First-principles data

[B2GP-PLYP-D3(BJ)//ωB97X-D3(BJ)] gaseous TiBr⁻, triplet, anion of: titanium monobromide (remark: the singlet is spin-contaminated, so the true gap is probably about twice this): E(singlet) − E(triplet) = 0.53 eV
[ωB97M-V//PBE0-D3(BJ)] the gas-phase reaction Sc(NMe2)3 + H2O → Sc(NMe2)2(OH) + HNMe2 (remark: not checked against measurements; a structure keeps a stray imaginary mode): ΔH(298 K) of reaction = -75.5 kJ mol⁻¹, Gibbs energy change on reaction at 298 K and 1 bar = -87 kJ mol⁻¹, Gibbs energy change on reaction at 500 K and 1 bar = -95 kJ mol⁻¹, Gibbs energy change on reaction at 700 K and 1 bar = -103 kJ mol⁻¹